Calculated properties

crystal & space group & theory & remark & mixing energy relative to GaN and ScN in the P63mc structure [meV/atom] \\
\hline
Sc5GaN6 & P-62m, no. 189 & PBEsol & doubtful: the cell and its end members may not have kept one structure & 72.69 \\